hexagonal KNbSe₂ (space group P6₃/mmc), with -2% equibiaxial strain applied parallel to (0001) by DFT (PBEsol) → calculated largest eigenvalue gap in the neighborhood of the Fermi level 0.699 eV, calculated ε(lowest unoccupied) − ε(highest occupied) 0.699 eV